Calculated properties

A Zn atom (bonded to 4 O; 3.40 Å from the defect) at interstitial H (charge -1; as H on metal; nearest metals Zn at 1.7 Å, In at 2.0 Å, Zn at 2.4 Å, Zn at 3.1 Å and Ga at 3.3 Å) in amorphous In-Ga-Zn-O (In:Ga:Zn = 1:1:4) was studied in HSE06 on r2SCAN geometries (remark: such values missed their lab check; a learned potential made the glass; usually not the lowest form at this charge), where its zinc-67 quadrupolar coupling C_Q equals 33.6 MHz. A Zn atom (bonded to 4 O; 3.11 Å from the defect) at an O vacancy holding two H (charge +2; as one H on metal and a hydroxyl; the missing O was bonded to 1 In, 1 Ga and 1 Zn; nearest metals Ga at 1.6 Å, Zn at 2.0 Å, Zn at 3.0 Å, In at 3.0 Å and In at 3.6 Å) in amorphous InGaZnO4 of low density (5.24 g/cm³) was studied in LAK on r2SCAN geometries (remark: such values missed their lab check; a learned potential made the glass), where its zinc-67 quadrupolar coupling C_Q equals 32.0 MHz. A Zn atom (bonded to 4 O at 1.91 to 2.02 Å) in amorphous InZnO_x (In/Zn = 1/1) (quenched structure 3, no defects) was studied in r2SCAN with semicore states (remark: such values missed their lab check; a learned potential made the glass), where its zinc-67 quadrupolar coupling C_Q equals 10.6 MHz. A Zn atom (with a share of the trapped electrons; neighbours O at 1.95 and 1.96 Å; nearest metal In at 2.72 Å; 1.53 Å from the defect) at an O vacancy holding one H (charge -1; as H on metal; the missing O was bonded to 1 In and 3 Zn; nearest metals Zn at 1.5 Å, Zn at 2.0 Å, Zn at 2.1 Å, In at 2.1 Å and In at 3.5 Å) in amorphous In-Zn oxide (In:Zn = 1:3) was studied in LAK on r2SCAN geometries (remark: such values missed their lab check; a learned potential made the glass; it may ionize in a larger cell; metals trap two of the electrons, and in HSE06 such forms are almost never as stable as charge +1), where its zinc-67 quadrupolar coupling C_Q equals 42.4 MHz and its quadrupole asymmetry parameter η equals 0.26. Within LAK on r2SCAN geometries, a Zn atom (bonded to 4 O; 3.61 Å from the defect) at an O vacancy holding one H (charge -1; as H on metal; the missing O was bonded to 1 In and 2 Zn; nearest metals Zn at 1.8 Å, In at 2.1 Å, Zn at 2.8 Å, Zn at 2.8 Å and Zn at 3.0 Å) in amorphous In-Ga-Zn-O (In:Ga:Zn = 1:3:6) (remark: such values missed their lab check; a learned potential made the glass; it may ionize in a larger cell; metals trap two of the electrons, and in HSE06 such forms are almost never as stable as charge +1) is found to have a zinc-67 quadrupolar coupling C_Q of 15.7 MHz. A Zn atom (bonded to 3 O; 3.31 Å from the defect) at interstitial H (charge -1; as a hydroxyl; nearest metals Zn at 2.4 Å, Zn at 2.4 Å, In at 2.7 Å, In at 2.7 Å and Ga at 2.7 Å) in amorphous In-Ga-Zn-O (In:Ga:Zn = 5:1:3) was studied in HSE06 on r2SCAN geometries (remark: such values missed their lab check; a learned potential made the glass; it may ionize in a larger cell; metals trap two of the electrons, and in HSE06 such forms are almost never as stable as charge +1), where its zinc-67 quadrupolar coupling C_Q equals 54.7 MHz. A Zn atom (neighbours O at 1.86, 1.91 and 1.91 Å; nearest metal Zn at 2.80 Å; 2.41 Å from the defect) at an O vacancy (charge +2; the missing O was bonded to 4 Zn; nearest metals Zn at 1.9 Å, Zn at 2.4 Å, Zn at 2.7 Å, Zn at 2.8 Å and Ga at 3.1 Å) in amorphous GaZnO_x (Ga/Zn = 1/5) was studied in LAK on r2SCAN geometries (remark: such values missed their lab check; a learned potential made the glass; includes a lasting rearrangement of the glass), where its zinc-67 quadrupolar coupling C_Q equals 55.1 MHz and its quadrupole asymmetry parameter η equals 0.12. Within HSE06 on r2SCAN geometries, a Zn atom (bonded to 4 O; 2.10 Å from the defect) at an O vacancy (charge +2; the missing O was bonded to 1 In, 1 Ga and 2 Zn; nearest metals Zn at 2.1 Å, In at 2.5 Å, Ga at 2.6 Å, Zn at 2.7 Å and Zn at 3.5 Å) in amorphous In-Ga-Zn-O (In:Ga:Zn = 4:2:3) (remark: such values missed their lab check; a learned potential made the glass; includes a lasting rearrangement of the glass; the sign means little, as η is near 1) is found to have a zinc-67 quadrupolar coupling C_Q of -19.1 MHz. Within r2SCAN, a Zn atom (bonded to 4 O at 1.94 to 2.07 Å) in amorphous In-Ga-Zn oxide (In:Ga:Zn = 5:1:6) (defect-free, quenched sample 2) (remark: such values missed their lab check; a learned potential made the glass) is found to have a zinc-67 quadrupolar coupling C_Q of 33.9 MHz and a quadrupole asymmetry parameter η of 0.35. Within HSE06 on r2SCAN geometries, a Zn atom (bonded to 3 O; to 4 O without the defect; 2.23 Å from the defect) at interstitial H (charge -1; as a hydroxyl; nearest metals Zn at 2.2 Å, In at 2.4 Å, In at 2.6 Å, In at 2.7 Å and Ga at 3.0 Å) in amorphous In-Ga-Zn-O (In:Ga:Zn = 3:1:2) (remark: such values missed their lab check; a learned potential made the glass; metals trap two of the electrons, and in HSE06 such forms are almost never as stable as charge +1) is found to have a zinc-67 quadrupolar coupling C_Q of 21.7 MHz. Within HSE06 on r2SCAN geometries, a Zn atom (bonded to 4 O; 2.80 Å from the defect) at an O vacancy holding two H (charge +2; as one H on metal and a hydroxyl; the missing O was bonded to 2 Ga and 1 Zn; nearest metals Ga at 1.7 Å, Zn at 1.9 Å, Ga at 2.5 Å, Ga at 3.1 Å and In at 3.5 Å) in amorphous In-Ga-Zn oxide (In:Ga:Zn = 1:3:2) (remark: such values missed their lab check; a learned potential made the glass) is found to have a zinc-67 quadrupolar coupling C_Q of -20.1 MHz. A Zn atom (bonded to 4 O; 3.78 Å from the defect) at an O vacancy holding two H (charge +2; as one H on metal and a hydroxyl; the missing O was bonded to 3 In and 1 Ga; nearest metals Ga at 1.7 Å, In at 2.3 Å, In at 2.6 Å, In at 2.9 Å and In at 3.3 Å) in amorphous In-Ga-Zn oxide (In:Ga:Zn = 3:1:1) was studied in LAK on r2SCAN geometries (remark: such values missed their lab check; a learned potential made the glass), where its zinc-67 quadrupolar coupling C_Q equals -30.0 MHz. Within HSE06 on r2SCAN geometries, a Zn atom (bonded to 4 O; 3.17 Å from the defect) at an O vacancy (charge +2; the missing O was bonded to 4 Zn; nearest metals Zn at 2.0 Å, Zn at 2.4 Å, Zn at 2.4 Å, Zn at 2.5 Å and Zn at 3.2 Å) in amorphous InZnO_x (In/Zn = 1/5) (remark: such values missed their lab check; a learned potential made the glass; includes a lasting rearrangement of the glass; the sign means little, as η is near 1) is found to have a zinc-67 quadrupolar coupling C_Q of -17.1 MHz. Within r2SCAN, a Zn atom (bonded to 4 O at 1.91 to 2.03 Å) in amorphous In-Ga-Zn oxide (In:Ga:Zn = 2:1:1) (defect-free, quenched sample 2) (remark: such values missed their lab check; a learned potential made the glass) is found to have a zinc-67 quadrupolar coupling C_Q of 24.3 MHz and a quadrupole asymmetry parameter η of 0.64. A Zn atom (bonded to 4 O at 1.93 to 2.09 Å) in amorphous In-Ga-Zn-O (In:Ga:Zn = 1:1:2) (quenched structure 2, no defects) was studied in r2SCAN with semicore states (remark: such values missed their lab check; a learned potential made the glass; the sign means little, as η is near 1), where its zinc-67 quadrupolar coupling C_Q equals -16.1 MHz.